Calculated properties

With r2SCAN+rVV10, we obtain for TaMo3S8 (Imm2, No. 44) (-1% uniaxial strain along [010]) a D(E) averaged from about 0.4 eV below to about 0.4 eV above EF of 0.215 states/eV per atom.
With DFT (PBE), we obtain for TaReS2Te2 (Imm2, No. 44) (+3% biaxial strain in the (010) plane, other dimensions held) a D(E) averaged from about 0.4 eV below to about 0.4 eV above EF of 0.518 states/eV per atom.
Calculations on CrTiCN (Cm, No. 8) (at 3 GPa) with DFT (PBEsol) yield a D(E) averaged from about 0.4 eV below to about 0.4 eV above EF of 0.405 states/eV per atom and a largest local magnetic moment (spin contribution) of 1.684 μ_B.
Calculations on VTaC2 (P-6) with WC (remark: doubtful: the average over energy may be far from the value at the Fermi level itself, and can even change the other way) yield a D(E) averaged from about 0.4 eV below to about 0.4 eV above EF of 0.485 states/eV per atom.
With DFT (PBE), we obtain for ZnMn2Se4 (Fd-3m) a D(E) averaged from about 0.4 eV below to about 0.4 eV above EF of 0.413 states/eV per atom, an electron spin polarization in an energy window around EF of 61.85 % and a largest local magnetic moment (spin contribution) of 4.090 μ_B.
With LAK, we obtain for WRu3O8 (R-3, No. 148) a D(E) averaged from about 0.4 eV below to about 0.4 eV above EF of 0.552 states/eV per atom.
With r2SCAN+rVV10, we obtain for ordered SnS1.5Te0.25Se0.25 (Pm, No. 6) a D(E) averaged from about 0.4 eV below to about 0.4 eV above EF of 0.099 states/eV per atom.
With PBEsol+U, we obtain for spinel LiTi2O4 (+4.5% biaxial strain in the (001) plane) a D(E) averaged from about 0.4 eV below to about 0.4 eV above EF of 0.320 states/eV per atom.
With WC, we obtain for Li6CoMnN4 (I222, No. 23) (+1.5% biaxial strain in the (001) plane) (remark: doubtful) a D(E) averaged from about 0.4 eV below to about 0.4 eV above EF of 0.416 states/eV per atom, a strain-induced change in total energy of 3.906 meV atom⁻¹ and an average in-plane stress (tensile positive) of 4.559 GPa.
With DFT (r2SCAN), we obtain for Ti3Mo3Al2C4 (P-3m1, No. 164) (at 4 GPa) (remark: doubtful: the average over energy may be far from the value at the Fermi level itself, and can even change the other way) a D(E) averaged from about 0.4 eV below to about 0.4 eV above EF of 0.419 states/eV per atom.
With vdW-DF-cx, we obtain for Ti3AlC2 MAX phase a D(E) averaged from about 0.4 eV below to about 0.4 eV above EF of 0.319 states/eV per atom.
With DFT-LDA, we obtain for LaRu4P12 (Im-3, No. 204) (+1% uniaxial strain along [001]) a D(E) averaged from about 0.4 eV below to about 0.4 eV above EF of 0.230 states/eV per atom.
With PW91, we obtain for Ba3Ag2 (R-3) (+2% uniaxial strain along [11-20], other dimensions held) a D(E) averaged from about 0.4 eV below to about 0.4 eV above EF of 0.829 states/eV per atom.
With DFT (PBE), we obtain for NiPdRh4S8 (F-43m) (+2.4% biaxial strain in the (001) plane) a D(E) averaged from about 0.4 eV below to about 0.4 eV above EF of 0.633 states/eV per atom, a strain-induced change in total energy of 7.553 meV atom⁻¹ and an average in-plane stress (tensile positive) of 2.811 GPa.
With PBE+D3(BJ), we obtain for ordered NbMoSe2.5Te1.5 (Pm, No. 6) (-0.8% uniaxial strain along [001]) a D(E) averaged from about 0.4 eV below to about 0.4 eV above EF of 0.426 states/eV per atom, a strain-induced change in total energy of 0.192 meV atom⁻¹ and a uniaxial stress (tension positive) of -0.344 GPa.
Calculations on Co3NiSi8 (C2/m) (+1% biaxial strain in the (001) plane) with DFT (r2SCAN) yield a D(E) averaged from about 0.4 eV below to about 0.4 eV above EF of 0.251 states/eV per atom.